Simulation summary

formula & symmetry & system & theory & result \\
\hline
La2Ni3Ge & P-6m2 & -0.5% (0001) biaxial strain & MACE-MPA-0 (machine-learned potential) & lowest ω_opt(Γ) (< 0 if imaginary) 70.83 cm⁻¹ \\
M'-type YTaO4 & - & +1% (100) biaxial strain & PBEsol & lowest ω_opt(Γ) (< 0 if imaginary) 115.2 cm⁻¹; mean high-frequency relative permittivity 4.671; directionally averaged long-wavelength refractive index 2.161 \\
Ta5Fe & P4/mmm & -2.4% biaxial strain in the (100) plane & r2SCAN & lowest ω_opt(Γ) (< 0 if imaginary) 60.85 cm⁻¹ \\
Tl3AsO4 & P63 & - & r2SCAN & lowest ω_opt(Γ) (< 0 if imaginary) 31.31 cm⁻¹; mean high-frequency relative permittivity 4.250; directionally averaged long-wavelength refractive index 2.062; birefringence n_∥ − n_⊥ relative to the optic axis 0.047 \\
PdZn2 & P-3m1 & - & r2SCAN & lowest ω_opt(Γ) (< 0 if imaginary) 93.83 cm⁻¹ \\
VRh & Cmmm & - & HISS & lowest ω_opt(Γ) (< 0 if imaginary) 162.6 cm⁻¹ \\
Ga2AlN2P & Cm & - & PBEsol & lowest ω_opt(Γ) (< 0 if imaginary) 125.5 cm⁻¹ \\
ordered Sn0.5Ge1.5C & P3m1 & 5 GPa & LDA & lowest ω_opt(Γ) (< 0 if imaginary) 67.37 cm⁻¹ \\
CaZnAl & P4/nmm & - & vdW-DF-cx & lowest ω_opt(Γ) (< 0 if imaginary) 80.88 cm⁻¹ \\
H2Hg2O3 & P-3m1 & on the lattice of H2Cd2O3 & vdW-DF-cx & lowest ω_opt(Γ) (< 0 if imaginary) -269.0 cm⁻¹ \\
PbCdSSe & P3m1 & - & PET-OMat-S (machine-learned potential) & lowest ω_opt(Γ) (< 0 if imaginary) 38.07 cm⁻¹; average lattice thermal conductivity at room temperature 2.040 W/mK; κ_ph(300 K) perpendicular to the c axis 2.325 W/mK; κ_ph ∥ c at room temperature 1.471 W/mK; average lattice thermal conductivity of the isotopically pure crystal at room temperature 2.054 W/mK \\
SrMgPdGe2 & I-4m2 & shear strain of +3% between the [100] and [001] directions & PET-OMat-S (machine-learned potential) & lowest ω_opt(Γ) (< 0 if imaginary) 85.72 cm⁻¹ \\